Computed values

DFT (PBEsol) run on MoRuNi2 (Pmmm) finished: density of states within about 0.4 eV of the Fermi level = 1.213 states/eV per atom
BLYP run on ordered Sn₀.₂₅Si₀.₇₅O₂ (P3m1, no. 156), at the lattice parameters of GeSi₃O₈ finished: mean electron mass = 0.81 m_e
RPBE run on Ni3GeSi2 (Pmm2) (remark: doubtful: it includes the strain energy of another functional's geometry) finished: energy of formation = -0.31 eV/atom
rev-vdW-DF2 run on GaBNP (P3m1, no. 156), at p = 2 GPa finished: change in volume = -4.136 %
DFT-LDA run on AuLiS₂ (Pnnm, no. 58) finished: volume = 18.0 Å³/atom
PET-OMat-S (machine-learned potential) run on Pb₂SnCGe₂ (P3m1, no. 156) finished: energy of formation = 0.70 eV/atom
PBEsol+D3(BJ)+SOC run on ZnTe (F-43m) finished: Poisson's ratio (Hill average) = 0.307, longitudinal speed of sound in a polycrystal = 3.855 km/s, transverse speed of sound in a polycrystal = 2.035 km/s, elastic Debye temperature = 225.7 K; vs experiment: Poisson's ratio 0.31, longitudinal speed of sound 3.8 km/s (298 K), Debye temperature 220 K
PBE+D3 run on Hg4ZnS5 (R3m), -0.8% biaxial strain in the (10-10) plane finished: energy relative to the unstrained cell = 0.616 meV/atom, mean in-plane stress, positive in tension = -0.498 GPa
PET-OMat-S (machine-learned potential) run on CuIrMn₂ (Pmmm, no. 47), +1.2% [100] uniaxial strain finished: energy relative to the unstrained cell = 1.085 meV/atom, uniaxial stress, positive in tension = 2.221 GPa
rev-vdW-DF2 run on HfSSe (P-3m1, no. 164) finished: theoretical band gap = 0.57 eV
DFT (PBE) run on B₅N₂As₃ (Imm2, no. 44), at p = 8 GPa finished: lattice constant a = 3.044 Å, lattice constant b = 15.10 Å, lattice constant c = 4.329 Å, density = 5.122 g/cm³, mean distance to the nearest neighbour = 1.737 Å, shortest distance from B to its first shell of neighbours = 1.563 Å
B3LYP run on RbTl₅Cl₅Br (Pmmm, no. 47) finished: theoretical smallest direct gap = 3.873 eV
DFT (PBEsol) run on Pt₃Li (Pm-3m, no. 221) finished: density of states within about 0.2 eV of the Fermi level = 0.580 states/eV per atom, mean Fermi velocity = 5.144 10⁵ m/s, shear modulus (Hill average) = 98.54 GPa, Young's modulus (Hill average) = 256.3 GPa, elastic constant C11 = 304.0 GPa, elastic constant C12 = 168.8 GPa
r2SCAN meta-GGA run on Ti2CuAl (Cmmm), +1.2% uniaxial strain along [100] finished: volume = 15.1 Å³/atom
r²SCAN+rVV10 run on TaWS₃Se (P3m1, no. 156) (remark: doubtful: it includes the strain energy of another functional's geometry) finished: energy of formation = -0.98 eV/atom
PBE+U run on AlFeMg₃O₆ (R3m, no. 160) finished: largest spin moment on one atom = 4.310 μB
MACE-MPA-0 (machine-learned potential) run on Ag₅Ca (P6/mmm, no. 191) finished: shear modulus (Hill average) = 25.77 GPa, Young's modulus (Hill average) = 67.42 GPa, elastic constant C11 = 88.28 GPa, elastic constant C12 = 38.89 GPa, elastic constant C13 = 40.04 GPa, elastic constant C33 = 117.0 GPa
DFT (PBE) run on La₄TeS₃O₄ (Cm, no. 8), +0.5% biaxial strain parallel to (100) finished: lattice constant a = 6.014 Å, lattice constant b = 13.66 Å, lattice constant c = 6.091 Å, density = 5.598 g/cm³, mean distance to the nearest neighbour = 2.357 Å, shortest distance from S to its first shell of neighbours = 2.143 Å
PET-MAD-S 1.6 (machine-learned potential) run on SnNbSe₄, isolated sheet finished: energy of formation = -0.63 eV/atom
DFT-LDA run on ordered In₀.₅Ga₀.₅Te, isolated sheet finished: lowest optical phonon at the zone centre (negative if imaginary) = 37.84 cm⁻¹
PET-OMAD-S (machine-learned potential) run on GaSc₂BiN₄ (C2/m, no. 12) finished: energy of formation = -0.76 eV/atom
PET-OMAD-S (machine-learned potential) run on Ba2NCl (R-3m) finished: energy of formation = -1.39 eV/atom
MACE-MPA-0 (machine-learned potential) run on PtCoPd₂Ge₄ (Pm, no. 6) finished: volume = 15.7 Å³/atom
RPBE run on VAlCu₄O₈ (P2/m, no. 10) finished: theoretical band gap = 0.00 eV
r2SCAN meta-GGA run on Mo₂NbZrN₄ (P2/m, no. 10), +0.75% biaxial strain parallel to (001) finished: density of states within about 0.2 eV of the Fermi level = 0.321 states/eV per atom, energy relative to the unstrained cell = 2.311 meV/atom, mean in-plane stress, positive in tension = 4.397 GPa
PET-OMat-S (machine-learned potential) run on Y3Sc4GaN8 (Pm) (remark: without LO-TO splitting) finished: top optical phonon = 636 cm-1
r2SCAN meta-GGA run on PbGeCSi (R3m, no. 160), at p = 16 GPa finished: density of states within about 0.2 eV of the Fermi level = 0.294 states/eV per atom, mean Fermi velocity = 11.08 10⁵ m/s
DFT-LDA run on Cs3VO4 (I-42m) finished: volume = 23.9 Å³/atom
DFT (PBE) run on Au₆KRbS₄ (Cm, no. 8), -0.75% [001] uniaxial strain finished: mean electron mass = 0.37 m_e
PET-MAD-S 1.6 (machine-learned potential) run on Nb₅TaP₆ (Cm, no. 8) finished: volume = 15.9 Å³/atom
DFT (PBE) run on rock salt ytterbium(II) selenide (remark: 4f levels left out) finished: density of states within about 0.2 eV of the Fermi level = 0.696 states/eV per atom, mean Fermi velocity = 1.208 10⁵ m/s
MACE-MPA-0 (machine-learned potential) run on ordered Ta₀.₆Nb₀.₄P (Cm, no. 8) finished: shear modulus (Hill average) = 111.6 GPa, Young's modulus (Hill average) = 280.0 GPa, Poisson's ratio (Hill average) = 0.254, longitudinal speed of sound in a polycrystal = 5.978 km/s, transverse speed of sound in a polycrystal = 3.432 km/s, elastic Debye temperature = 455.4 K